First-principles data

SrMg5 (space group P6/mmm) | MACE-MPA-0 (machine-learned potential) | single-crystal elastic constant C44: 0.94 GPa | Poisson's ratio (Hill): 0.397
ordered RuNiGe0.5Si0.5 (space group P4mm, #99) | GGA-PBEsol | single-crystal elastic constant C44: 65.95 GPa | highest spin magnetic moment among all atomic sites: 0.558 Bohr magnetons